individual Ni atom on the (100) surface of Pt by r2SCAN+rVV10 → energy change when the adatom swaps with a surface atom 0.349 eV
a single In adatom on Al(110) by r2SCAN+rVV10 → energy change when the adatom swaps with a surface atom 0.258 eV
adsorbed Ir monomer on compressively strained Au(111) (1.5%, biaxial) by r2SCAN+rVV10 (remark: functionals disagree on its spin) → energy change when the adatom swaps with a surface atom -1.932 eV
individual cobalt adatom on a two-monolayer pseudomorphic rhodium film on Cu(111) by r2SCAN+rVV10 (remark: probably depends on the cell's size; the slab's magnetism may be an artefact; the added element's arrangement is assumed) → energy change when the adatom swaps with a surface atom 0.010 eV
individual Zr atom on the (100) surface of Pd by DFT-PBEsol → energy change when the adatom swaps with a surface atom -0.866 eV
a single W adatom on one layer of pseudomorphic Ru on W(110) by DFT-PBEsol (remark: the adatom is metastable, as it's lower once it enters or rearranges the surface; the clean slab's structure differs between functionals; the added element's arrangement is assumed) → energy change when the adatom swaps with a surface atom 0.127 eV
isolated Mo adatom on Ti(0001) under 3% biaxial tensile strain by DFT-PBEsol (remark: functionals disagree on its spin) → energy change when the adatom swaps with a surface atom -0.904 eV